First-principles data

intermetallic CaRhGa in Pnma, No. 62; r2SCAN meta-GGA; PDOS(E$_F$) of calcium 3d orbitals per eV per atom of Ca: 0.25; PDOS(E$_F$) of rhodium 4d orbitals per eV per atom of Rh: 0.36; PDOS(E$_F$) of gallium 4s orbitals per eV per atom of Ga: 0.049; PDOS(E$_F$) of gallium 4p orbitals per eV per atom of Ga: 0.45
calcium uranium zirconium nitride (Ca$_3$UZr$_2$N$_6$) in C2/m, No. 12; r2SCAN meta-GGA; PDOS(E$_F$) of calcium 3d orbitals per eV per atom of Ca: 0.25; PDOS(E$_F$) of uranium 6d orbitals per eV per atom of U: 0.14; PDOS(E$_F$) of uranium 5f orbitals per eV per atom of U: 0.83; PDOS(E$_F$) of zirconium 4d orbitals per eV per atom of Zr: 0.53; PDOS(E$_F$) of nitrogen 2p orbitals per eV per atom of N: 0.037